Computed values

Calculations on a Zn atom (with a share of the trapped electrons; neighbours O at 1.99, 2.02 and 2.02 Å; nearest metal Ga at 2.62 Å; 1.97 Å from the defect) at an O vacancy holding one H (charge -1; as H on metal; the missing O was bonded to 1 Ga and 3 Zn; nearest metals Ga at 1.5 Å, Zn at 1.7 Å, Zn at 1.8 Å, Zn at 2.0 Å and Ga at 3.3 Å) in amorphous ternary oxide containing gallium and zinc in a mole ratio of 1 to 1 with LAK on r2SCAN geometries (remark: such values missed their lab check; a learned potential made the glass; metals trap two of the electrons, and in HSE06 such forms are almost never as stable as charge +1) yield a C_Q (e²qQ/h) of ⁶⁷Zn of 21.0 MHz and an electric field gradient asymmetry parameter of 0.46.